The reaction HF(g) → HF(surface, split or whole) on 4H-SiC(000-1) surface with every top C atom bearing one H, once 4.1 HF/nm² have been adsorbed (lateral cell area of 0.98 nm²) was studied in r²SCAN+rVV10 (remark: this method missed its lab check on metals; a rebuilt layer, which a real surface needn't reach; on the hexagonally stacked one of this polytype's two terraces), where its avg. reaction energy, zero to current coverage equals -1.24 eV and its coverage-averaged reaction energy, 3.1 nm⁻² → this coverage equals -0.93 eV.
Within rev-vdW-DF2//r²SCAN+rVV10, the reaction 1/2 N2(g) → N(surface) on iridium (100) surface, bare before adsorption, with 10.2 × 10¹⁴ N atoms/cm² adsorbed (lateral cell area of 1.18 nm²) (remark: r2SCAN+rVV10 missed its lab check; a rebuilt layer, which a real surface needn't reach) is found to have an avg. reaction energy, zero to current coverage of 0.12 eV and a coverage-averaged reaction energy, 6.8 nm⁻² → this coverage of 0.75 eV.
Within r²SCAN+rVV10, the reaction N(surface) + 3 HF(g) → 3 F(surface) + NH3(g) on GaN(0001) carrying 0.75 F per outermost Ga atom, with 2.9 N/nm² each replaced by 3 F (lateral cell area of 1.05 nm²) (remark: not checked against measurements; a rebuilt layer, which a real surface needn't reach; the polar slab has an unscreened field) is found to have an avg. reaction energy, zero to current coverage of -3.07 eV and a coverage-averaged reaction energy, 1.9 nm⁻² → this coverage of -3.13 eV.
Within rev-vdW-DF2//r²SCAN+rVV10, the reaction O(g) → O(surface) on O adsorbed on clean ZrN(100), coverage 2.4 nm⁻² (lateral cell area of 0.84 nm²) (remark: not checked against measurements; a rebuilt layer, which a real surface needn't reach) is found to have an avg. reaction energy, zero to current coverage of -6.44 eV.
The reaction NH3(g) → N(surface) + 3/2 H2(g) on initially bare Si(100), with buckled dimers (p(2×2)), after adsorbing 13.5 N per nm² (1.18 nm² cell) was studied in RPBE//r²SCAN+rVV10 (remark: r2SCAN+rVV10 missed its lab check on metals; a rebuilt layer, which a real surface needn't reach), where its avg. reaction energy, zero to current coverage equals -0.26 eV.
The reaction H2O(g) → O(surface) + H2(g) on O-covered CoSi2(111), Si-Co-Si trilayer terminated (24.6 O per nm², starting from the bare surface) (lateral cell area of 1.10 nm²) was studied in rev-vdW-DF2//r²SCAN+rVV10 (remark: not checked against measurements; a rebuilt layer, which a real surface needn't reach; the slab may be too thin), where its avg. reaction energy, zero to current coverage equals -1.54 eV.
The reaction F(g) → F(surface) on niobium (110) surface, bare before adsorption, with 13.0 × 10¹⁴ F atoms/cm² adsorbed (lateral cell area of 0.92 nm²) was studied in RPBE//r²SCAN+rVV10 (remark: r2SCAN+rVV10 missed its lab check), where its avg. reaction energy, zero to current coverage equals -5.33 eV.
Within RPBE//r²SCAN+rVV10, the reaction Cl(g) → Cl(surface) on Cl-adsorbed β-Si3N4(0001) (rearranged, initially bare, 12.0 atoms/nm²) (lateral cell area of 1.50 nm²) (remark: not checked against measurements; a rebuilt layer, which a real surface needn't reach; its edge-sharing tetrahedra may be unusually reactive) is found to have an avg. reaction energy, zero to current coverage of -2.49 eV.